Within DFT (r2SCAN), ZnCdO2 (P4/mmm) is found to have a mean atomic volume of 11.6 Å^3/atom.